Simulation summary

- Sc2MgGeO6 (space group P-3m1, trigonal), +1.6% biaxial strain in the (0001) plane: LDA+SOC strain-induced change in total energy 3.529 meV atom⁻¹, avg. in-plane stress (+ = tension) 3.138 GPa
- NaCl-type baria, +0.8% uniaxial strain along [001]: rev-vdW-DF2 strain-induced change in total energy 0.506 meV atom⁻¹, uniaxial stress (tension positive) 0.907 GPa
- Sr2HfO4 (space group Pbam), +3% biaxial strain in the (001) plane: vdW-DF3-opt1 strain-induced change in total energy 19.27 meV atom⁻¹, avg. in-plane stress (+ = tension) 6.856 GPa
- ordered Sn0.5Ge0.2Si0.3 (space group Imm2, orthorhombic), -0.8% biaxial strain in the (100) plane: HISS strain-induced change in total energy 1.634 meV atom⁻¹, avg. in-plane stress (+ = tension) -1.210 GPa
- Te2O3F2 (space group P-1, triclinic), -1% biaxial strain in the (001) plane: rVV10 strain-induced change in total energy 0.783 meV atom⁻¹, avg. in-plane stress (+ = tension) -0.883 GPa
- MgZnSe2 (space group P3m1), -1% uniaxial strain along [0001]: r²SCAN strain-induced change in total energy 0.663 meV atom⁻¹, uniaxial stress (tension positive) -0.795 GPa
- stibnite Sb2S3 (space group Pnma), +4.5% biaxial strain in the (001) plane, other dimensions held: LDA strain-induced change in total energy 23.73 meV atom⁻¹, avg. in-plane stress (+ = tension) 3.304 GPa
- PtN2 (space group Pa-3), +2.4% biaxial strain in the (001) plane: GGA-PBEsol strain-induced change in total energy 25.82 meV atom⁻¹, avg. in-plane stress (+ = tension) 17.50 GPa
- Sr3Ba3As2PBr3 (space group Cm, monoclinic), +2.4% biaxial strain in the (010) plane: SevenNet-0 (machine-learned potential) strain-induced change in total energy 4.960 meV atom⁻¹, avg. in-plane stress (+ = tension) 0.807 GPa
- CdZnS2 (space group R3m), -0.8% uniaxial strain along [0001]: GGA-PBEsol strain-induced change in total energy 0.476 meV atom⁻¹, uniaxial stress (tension positive) -0.748 GPa
- Pb3Mg2 (space group R-3m, rhombohedral), +2.4% shear strain between [0001] and [11-20]: EAM (force field) (remark: doubtful: it relaxed to a cell whose proportions differ from the given one's by over 8%) strain-induced change in total energy 0.573 meV atom⁻¹, stress in shear 0.282 GPa
- ZrRuTe (space group F-43m), +2.4% uniaxial strain along [111], other dimensions held: r²SCAN strain-induced change in total energy 8.097 meV atom⁻¹, uniaxial stress (tension positive) 5.204 GPa
- Ba2Bi2O2S3 (space group C2/m), -1.5% biaxial strain in the (100) plane: optB88-vdW strain-induced change in total energy 2.799 meV atom⁻¹, avg. in-plane stress (+ = tension) -1.189 GPa
- rock salt scandium(III) nitride (space group Fm-3m, cubic), +1.5% biaxial strain in the (110) plane: LAK strain-induced change in total energy 7.842 meV atom⁻¹, avg. in-plane stress (+ = tension) 7.076 GPa
- NbTlOBr4 (space group C2, monoclinic), +1.8% shear strain between [010] and [100]: rev-vdW-DF2 strain-induced change in total energy 0.332 meV atom⁻¹, stress in shear 0.213 GPa
- ordered Cd0.75Zn0.25Te0.75S0.25 (space group Pmm2, orthorhombic), -2% uniaxial strain along [001]: r²SCAN strain-induced change in total energy 1.009 meV atom⁻¹, uniaxial stress (tension positive) -0.510 GPa
- SnSi7 (space group P-4m2), +1% biaxial strain in the (001) plane: GFN1-xTB (tight binding) strain-induced change in total energy 1.599 meV atom⁻¹, avg. in-plane stress (+ = tension) 1.120 GPa
- rock salt indium monophosphide, +1% biaxial strain in the (110) plane: GFN1-xTB (tight binding) strain-induced change in total energy 2.392 meV atom⁻¹, avg. in-plane stress (+ = tension) 1.767 GPa
- Pt2SnHfSe8 (space group P2/m, monoclinic), -2.4% uniaxial strain along [100]: rVV10 strain-induced change in total energy 3.715 meV atom⁻¹, uniaxial stress (tension positive) -2.007 GPa
- BiIn2SbS6 (space group Pmn21, orthorhombic), +1.5% biaxial strain in the (100) plane: GGA-PBEsol strain-induced change in total energy 2.049 meV atom⁻¹, avg. in-plane stress (+ = tension) 0.895 GPa
- ZrTi2Sr3O9 (space group P-3m1, trigonal), -1.2% biaxial strain in the (0001) plane: PET-OMAD-S+D3(BJ) (machine-learned potential) strain-induced change in total energy 3.643 meV atom⁻¹, avg. in-plane stress (+ = tension) -4.013 GPa
- Ti2Ge5C7 (space group R3m, rhombohedral), +1.2% biaxial strain in the (0001) plane: GFN1-xTB (tight binding) strain-induced change in total energy 3.645 meV atom⁻¹, avg. in-plane stress (+ = tension) 3.927 GPa
- rock-salt InAs (space group Fm-3m), +2% biaxial strain in the (001) plane, other dimensions held: GFN1-xTB (tight binding) strain-induced change in total energy 13.43 meV atom⁻¹, avg. in-plane stress (+ = tension) 5.068 GPa
- elemental silicon-III, -1% biaxial strain in the (001) plane: spline MEAM (force field) strain-induced change in total energy 3.086 meV atom⁻¹, avg. in-plane stress (+ = tension) -2.654 GPa